| Compound | Symmetry | Case | Functional | Remark | Result |
|---|---|---|---|---|---|
| Li₂MgTiO₄ | I4̄m2, No. 119 | (100)-oriented surface, 10.1 Å thin film | SOGGA | - | ionisation energy 5.5 eV |
| Ca₂Ni₃CuSi₂ | P3m1, No. 156 | (112̄0)-oriented surface, 4.0 Å thin film | HSE06 | doubtful: it includes the strain energy of another functional's geometry | surface energy 1.3 J/m² |